Simulation summary

formula, system, method, remark, result
"methylated a-SiO2 representing SiOCH, with surface densities of 2.8 nm⁻² for Si-CH3 and 1.4 nm⁻² for OH", "bis(N,N'-diisopropylacetamidinato)manganese adsorbed on a full inhibitor layer of (dimethylamino)trimethylsilane (bound by SiMe3(NMe2) + H* → SiC3H9* + C2H7N; 0.7 per nm²), surface cell area 1.45 nm², p = 10 Pa", transition-state theory on optB88-vdW//r2SCAN+rVV10, not checked against measurements; one patch of a glass that a learned potential made; the slab may have a lower form; with estimated vibrations, "lg θeq for molecular adsorption at 250 °C, with no reactions considered -3.3"
bare (110) face of tungsten, "reaction MoO2(acac)2 → MoO(acac)2* + O* (MoO2(acac)2 = bis(acetylacetonato)dioxomolybdenum) at a full inhibitor layer of aniline (bound by aniline → C6H6N* + ½ H2; 2.7 per nm²), surface cell area 1.48 nm², p = 10 Pa", transition-state theory on rev-vdW-DF2//r2SCAN+rVV10, "not checked against measurements; a higher saddle may lie on the way; from a constrained structure, not a true saddle; with estimated vibrations", "activation energy of the reaction from the adsorbed state, from the local Arrhenius slope at 250 °C 0.69 eV; log10 of the surface reaction rate constant relative to the adsorbed state, k in s⁻¹, T = 250 °C 6.8; decadic logarithm of the reverse reaction rate constant, k in s⁻¹, at 250 °C 8.2; log10 of the site-normalised forward rate (s⁻¹) at 250 °C, reverse step neglected 4.1"
amorphous HfO2 with 6.7 OH per nm², "(cyclopentadienyl)trimethoxohafnium adsorbed on a full inhibitor layer of acetic acid (bound by AcOH + OH* → C2H3O2* + H2O; 6.7 per nm²), less one molecule per cell,, 1.19 nm² cell", ωB97M-V//r2SCAN+rVV10, not checked against measurements; includes a rearrangement of the surface; one patch of a glass that a learned potential made, E_ads of the molecule (negative = bound) -1.07 eV
bare (110) face of molybdenum, "reaction AlCl3 → AlCl* + Cl* + Cl* at a full inhibitor layer of aniline (bound by aniline → C6H6N* + ½ H2; 2.6 per nm²), less one molecule per cell,, surface cell area 1.54 nm², p = 10 Pa", transition-state theory on rev-vdW-DF2//r2SCAN+rVV10, not checked against measurements; with estimated vibrations, "log10 of the surface reaction rate constant relative to the adsorbed state, k in s⁻¹, T = 250 °C 9.2"
wurtzite CoO(0001) with 5.7 bridging OH per nm² (a model of native cobalt oxide), "reaction O-H* + Hf(NMe2)4 → O-Hf(NMe2)3* + HNMe2 (Hf(NMe2)4 = tetrakis(dimethylamido)hafnium) at a full inhibitor layer of bis(dimethylamino)dimethylsilane (bound by SiMe2(NMe2)2 + H* → SiC4H12N* + C2H7N; 2.8 per nm²), less one molecule per cell,, surface cell area 1.40 nm², p = 10 Pa", transition-state theory on optB88-vdW//r2SCAN+rVV10, "not checked against measurements; from a constrained structure, not a true saddle; this method nearly closes the oxide's gap; with estimated vibrations", "lg(r_net / s⁻¹) per site, competing pathways excluded, T = 150 °C -0.5; lg(r_net / s⁻¹) per site, competing pathways excluded, T = 250 °C -1.5; lg(r_net / s⁻¹) per site, competing pathways excluded, T = 350 °C -2.1"
bare Ru(0001), "Co(CO)3(NO) adsorbed, 1.01 nm² cell, gas at 10 Pa", transition-state theory on rev-vdW-DF2//r2SCAN+rVV10, this method missed its lab check on desorption, "lg θeq for molecular adsorption at 250 °C, with no reactions considered 0.0"
bare TiN(100), "bis(cyclopentadienyl)cobalt adsorbed, 1.16 nm² cell", rev-vdW-DF2//r2SCAN+rVV10, not checked against measurements, E_ads of the molecule (negative = bound) -0.79 eV
a-MoO3 with 4.1 OH/nm² (Mo native oxide model), "tetrakis(dimethylamido)hafnium adsorbed on a full inhibitor layer of butylphosphonic acid (bound by BuPO3H2 + OH* → PC4H10O3* + H2O; 3.4 per nm²), 1.46 nm² surface unit cell", r2SCAN+rVV10, its electronic state is in doubt; one patch of a glass that a learned potential made, "nearest-neighbor distance from the molecule's Hf to inhibitor O 2.13 Å; z(Hf, precursor) − z(top heavy atom, undisturbed layer) -1.0 Å; net QTAIM (Bader) charge of the adsorbed species 0.84 e"